First-principles data

* reaction Pt(acac)2(g) + 3 SiH2I2(g) → PtSi(s) + 2 CH3C(O)CHCCH2(g) + 2 SiI2(g) + H2(g) + 2 H2O(g) + 2 HI(g), acac: acetylacetonate: optB88-vdW//rev-vdW-DF2 (remark: this method missed its lab check, putting depositions too far uphill) reaction energy from total electronic energies 4.88 eV, reaction Gibbs energy at 200 °C with all gaseous species at partial pressures of 1 bar 0.72 eV, reaction Gibbs energy at 300 °C with all gaseous species at partial pressures of 1 bar -0.08 eV, reaction Gibbs energy at 400 °C with all gaseous species at partial pressures of 1 bar -0.88 eV
* reaction 17/3 NiAl(s) + NiCp(NO)(g) → 4/3 Ni5Al3(s) + 1/3 Al2O3(s) + AlN(s) + 15/4 C(s) + 5/4 CH4(g): rev-vdW-DF2 (remark: this method missed its lab check, putting depositions too far uphill) reaction energy from total electronic energies -9.30 eV, reaction Gibbs energy at 200 °C with all gaseous species at partial pressures of 1 bar -8.93 eV, reaction Gibbs energy at 300 °C with all gaseous species at partial pressures of 1 bar -8.85 eV, reaction Gibbs energy at 400 °C with all gaseous species at partial pressures of 1 bar -8.76 eV